Calculated properties

[r²SCAN+rVV10] (001) slab in vacuum with 6 cation layers cleaved from bulk α-PbO₂-type TiO₂ (space group Pbcn), indexed on a 4.5 × 5.5 × 4.9 Å cell, 2×1 cell, with 5 H2O taken up on each face per 50 Å² cell (remark: not checked against measurements; some molecules are loosely bound and turn easily; sensitive to the arrangement of H): vacuum-level difference ΔE_vac between the two sides (absolute value) = 0.01 eV, ionization potential change ΔI compared with the bare slab (bulk valence band top to vacuum level, both faces averaged) = -0.74 eV
[LDA on r²SCAN+rVV10 geometries] freestanding (100)-oriented nonpolar Pbcn ZrO₂ thin film with a thickness of 6 cation layers, indexed on a 5.0 × 5.6 × 5.2 Å cell, with 1 × (O replaced by NH) on each face per 29 Å² cell (remark: not checked against measurements; the Pbcn crystal isn't quite a minimum; it may have no barrier to the lower form; sensitive to the arrangement of H; only metastable): vacuum-level difference ΔE_vac between the two sides (absolute value) = 0.00 eV
[r²SCAN+rVV10] freestanding HfO₂ membrane with (100) faces and 7 cation layers, derived from the antipolar orthorhombic Pbca polymorph, indexed on a 10.0 × 5.2 × 5.0 Å cell, bare (remark: not checked against measurements): vacuum-level difference ΔE_vac between the two sides (absolute value) = 0.18 eV